Computed values

CuK2F4 (Cmce, orthorhombic), bands: r2scan by r2SCAN => energy width of the frontier d-orbital band 0.50 eV, largest transfer integral within the frontier d-band manifold 0.071 eV, dimension of the network formed by the dominant hoppings tij 1, energy spread of the frontier d-orbital levels 0.00 eV
VCl2F2 (I4/mmm), bands: r2scan by r2SCAN => energy width of the frontier d-orbital band 1.58 eV, largest transfer integral within the frontier d-band manifold 0.193 eV, dimension of the network formed by the dominant hoppings tij 2, energy spread of the frontier d-orbital levels 0.21 eV